At the DFT-PBE level, ZrVC<sub>2</sub> (C2/m) (+0.8% uniaxial deformation along [100]) shows a DOS within ~0.2 eV of E<sub>F</sub> of 0.449 states/eV per atom, a strain-induced change in total energy of 0.634 meV per atom and a tension-positive uniaxial stress of 2.536 GPa.
At the DFT-PBEsol level, TiCo<sub>2</sub>Al<sub>2</sub> (I4mm) (-1% uniaxial deformation along [100]) shows a DOS within ~0.2 eV of E<sub>F</sub> of 0.713 states/eV per atom, a strain-induced change in total energy of 0.812 meV per atom and a tension-positive uniaxial stress of -2.010 GPa.
According to DFT-PBEsol, CaReSbBi (I4/mmm) has a DOS within ~0.2 eV of E<sub>F</sub> of 0.706 states/eV per atom.
At the PBE+D3(BJ) level, Hg<sub>6</sub>PSb (P-6m2) shows a DOS within ~0.2 eV of E<sub>F</sub> of 0.467 states/eV per atom.
According to DFT (LDA), Nb<sub>4</sub>N<sub>5</sub> (I4/m) ((100) biaxial strain, ε = -1.5%) has a DOS within ~0.2 eV of E<sub>F</sub> of 0.215 states/eV per atom.
At the DFT-r2SCAN level, TiTaAl<sub>2</sub> (P4/mmm) shows a DOS within ~0.2 eV of E<sub>F</sub> of 0.553 states/eV per atom and an avg. Fermi velocity v<sub>F</sub> of 5.272 10⁵ m/s.
As measured, unstrained Fe0.5Co0.5 (B2, Pm-3m) has an ordered moment of 3 μB (for Fe, ordered alloy, approximate value, polarised neutron diffraction). At the DFT-r2SCAN level, B2 CoFe (Pm-3m) (-3.6% biaxial strain in the (001) plane) shows a DOS within ~0.2 eV of E<sub>F</sub> of 0.388 states/eV per atom, an avg. Fermi velocity v<sub>F</sub> of 6.130 10⁵ m/s, a spin polarization near the Fermi level of -35.31 % and a largest local magnetic moment (spin contribution) of 2.980 Bohr magnetons.
According to DFT-PBEsol, Eu<sub>2</sub>STe (R-3m) (remark: doubtful) has a DOS within ~0.2 eV of E<sub>F</sub> of 0.759 states/eV per atom and a spin polarization near the Fermi level of 83.11 %.
At the DFT-PBEsol level, Zn<sub>2</sub>C (Pnnm) shows a DOS within ~0.2 eV of E<sub>F</sub> of 0.102 states/eV per atom.
At the DFT-PBE level, beta-SrSi2 (I41/amd) (+1.5% biaxial strain in the (001) plane) shows a DOS within ~0.2 eV of E<sub>F</sub> of 0.310 states/eV per atom, a strain-induced change in total energy of 3.117 meV per atom and an average in-plane stress (σ<sub>xx</sub> + σ<sub>yy</sub>)/2 (tensile > 0) of 1.455 GPa.
According to DFT-PBE, Hf<sub>3</sub>AlN (Cmcm) (under biaxial strain of +2.25% in the (001) plane, other dimensions fixed) has a DOS within ~0.2 eV of E<sub>F</sub> of 0.492 states/eV per atom, a strain-induced change in total energy of 17.38 meV per atom and an average in-plane stress (σ<sub>xx</sub> + σ<sub>yy</sub>)/2 (tensile > 0) of 7.070 GPa.
At the WC+SOC level, B2 RuAl ((111) biaxial strain, ε = -1.5%) shows a DOS within ~0.2 eV of E<sub>F</sub> of 0.748 states/eV per atom and an avg. Fermi velocity v<sub>F</sub> of 5.718 10⁵ m/s.